Simulation summary

When Ga₂Ag₂SSe₃ (C2, #5) (biaxial ε_∥ = +1.6%, (001) plane) is calculated with HSE06, the wavenumber of the lowest-lying optical phonon at the Brillouin zone centre (negative if imaginary) is 33.21 cm⁻¹.
When 3R-TaSe₂ (pressure: 6 GPa) is calculated with rVV10, the wavenumber of the lowest-lying optical phonon at the Brillouin zone centre (negative if imaginary) is 140.6 cm⁻¹.
When Cd₄K₂Cs₂AsP₃ (Cm, #8) (pressure: 2 GPa) is calculated with CHGNet 0.3.0 (machine-learned potential), the wavenumber of the lowest-lying optical phonon at the Brillouin zone centre (negative if imaginary) is -30.19 cm⁻¹.
When Pt₂SnS₄Se₂ (P3m1, #156) (uniaxially strained by +3% along [1-100], zero transverse strain) is calculated with rVV10, the wavenumber of the lowest-lying optical phonon at the Brillouin zone centre (negative if imaginary) is 22.21 cm⁻¹.